Computed values

rev-vdW-DF2//r2SCAN+rVV10 predicts that the etch step (*O)2SiF2 + HF(g) → (*O)SiF3 + *OH (HF breaking the Si-O back bond, with a neighbouring group of the surface as the proton's relay; once the site has reacted with 1 HF) on α-quartz SiO$_{2}$(10$\bar{1}$0) at 7.6 vicinal silanol groups/nm² (in-plane cell area of 1.31 nm²) (remark: r2SCAN+rVV10 missed its lab check on barriers) has an activation barrier (from the adsorbed state) of 1.28 eV, a transition-state energy (relative to the separated reactants) of 0.56 eV and a reverse barrier of 0.99 eV.
HSE06-D3(BJ)//r2SCAN+rVV10 gives the etch step (*Ge)(*GeH)2GeBr + H2O(g) → (*Ge)(*GeH)GeBr(OH) + *GeH2 (H2O breaking the Ge-Ge chain bond) on Ge(110) with a monolayer of H (one on each outermost Ge atom) (in-plane cell area of 1.36 nm²) (remark: r2SCAN+rVV10 missed its lab check on barriers) an activation barrier (from the adsorbed state) of 2.74 eV, a transition-state energy (relative to the separated reactants) of 2.53 eV and a reverse barrier of 1.10 eV.
r2SCAN+rVV10 predicts that the reaction Si-H* + Ge(OEt)4 → Si-Ge(OEt)3* + EtOH (ligand exchange on a hydrogen-ended surface) on Si(100)-2×1 fully terminated by H–Si–Si–H dimers (simulation cell of area 1.18 nm²) (remark: not checked against measurements; crowded by its periodic images) has an activation barrier (from the adsorbed state) of 1.45 eV, a transition-state energy (relative to the separated reactants) of 0.85 eV, a reverse barrier (from the adsorbed products) of 1.86 eV and an overall barrier (largest rise from any state to a later one, desorption included) of 1.45 eV.